DFT results

an In dangling bond (backed by two P and one O) with Mg in place of the In near the interface of Al2O3 on In-terminated InP(001), 0.4 Å into the InP from interface 1, the upper cation-terminated (001) face of InP against Al2O3 by r2SCAN (remark: one site in one model; includes a wider rearrangement of the stack; not checked against measurements) → passivation reaction energy (negative if exothermic) exchanging atoms with hcp Mg and tetragonal In (Fermi level at mid-gap of InP) -1.48 eV